At the r²SCAN level, Lu6CN2 (space group C2/m) shows an average nearest-neighbor distance at the 3-coordinate Lu site of 2.367 angstrom.